Formula; Theory; Remark; Static dielectric constant
a-Zn0.5In0.36W0.14Ox; DFT (r2SCAN); a learned potential made the glass; 14.5
a-Ge–Si–Se (40 at.% Ge, 21 at.% Si and 39 at.% Se); DFT (r2SCAN); a learned potential made the glass; 14.4
amorphous Ta66Zr34 oxide; DFT (r2SCAN); a learned potential made the glass; 21.4
amorphous N55Si45 at 2.775 g/cm³; DFT (r2SCAN); a learned potential made the glass; 9.04
a-Ga0.55In0.4Ge0.05Ox; DFT (r2SCAN); a learned potential made the glass; 13.6
a-Sn0.55In0.23Zn0.13Hf0.09Ox; DFT (r2SCAN); a learned potential made the glass; 14.4
amorphous Hf72Lu28 oxynitride with 15% N; DFT (r2SCAN); a learned potential made the glass; 20.1
a-In0.39Sn0.39Ge0.22Ox; DFT (r2SCAN); a learned potential made the glass; 13.4
a-Si0.5Al0.4Ge0.1Ox; DFT (r2SCAN); a learned potential made the glass; 5.30
a-Hf0.6Ba0.35Sc0.05Ox; DFT (r2SCAN); a learned potential made the glass; 17.4
amorphous hafnium silicon oxide (Si/(Hf+Si) = 0.16); DFT (r2SCAN); a learned potential made the glass; 14.9
a-SiYOx (Si:Y = 83:17); DFT (r2SCAN); a learned potential made the glass; 5.87
amorphous Al56Ta32La12 oxide; DFT (r2SCAN); a learned potential made the glass; 14.5
a-Ta0.53Hf0.25Al0.22Ox; DFT (r2SCAN); a learned potential made the glass; 14.4
amorphous Hf-doped ZrO2 (21 cation % Hf); DFT (r2SCAN); a learned potential made the glass; 23.1
a-Si-B-O-N (cation ratio Si:B = 85:15, N/(N+O) = 0.85); DFT (r2SCAN); a learned potential made the glass; 7.75
a-Sn0.63Ga0.14Zn0.14Hf0.09Ox; DFT (r2SCAN); a learned potential made the glass; 14.4
a-Si0.73Al0.19B0.08Ox; DFT (r2SCAN); a learned potential made the glass; 4.18
a-Si-B-O-N (cation ratio Si:B = 67:33, N/(N+O) = 0.38); DFT (r2SCAN); a learned potential made the glass; 5.18
a-Ag–Sb–Te–S (11 at.% Ag, 33 at.% Sb, 17 at.% Te and 39 at.% S); DFT (r2SCAN); a learned potential made the glass; 25.8
amorphous Hf74Si26 oxide; DFT (r2SCAN); a learned potential made the glass; 14.0
a-Hf-Zr-O-N (cation ratio Hf:Zr = 73:27, N/(N+O) = 0.39); DFT (r2SCAN); a learned potential made the glass; 25.9
a-In0.56Sn0.19Zn0.19Ga0.06Ox; DFT (r2SCAN); a learned potential made the glass; 15.7
a-Ta0.54Nb0.36Si0.1Ox; DFT (r2SCAN); a learned potential made the glass; 17.2